Simulation summary

Formula, Symmetry, Case, Method, Result
LaPtAs, "P6_3/mmc, hexagonal", "Pb at the As position, 1 in 12", HSE06, DOS within ~0.4 eV of E_F 0.171 states/eV per atom
In2GaAl3N6, R3, "S substituting for N (site 2 of 4), 1 in 24", r²SCAN, computed widest band gap in the vicinity of the Fermi level 1.846 eV; computed gap between the highest occupied and lowest unoccupied levels 0.000 eV